Computed values

Ta6Co5Cu (space group Immm) by BEEF-vdW -> net spin moment 0.71 μB per atom
MgNi12Si3 (space group P4/mmm, tetragonal) by DFT (r2SCAN) -> net spin moment 0.15 μB per atom
Mn3FeNi2 (space group P4/mmm) by DFT (PBEsol) -> net spin moment 1.95 μB per atom
MnFe5GeGa (space group Amm2, orthorhombic), +1.5% uniaxial strain parallel to [010] by r2SCAN-L -> net spin moment 1.57 μB per atom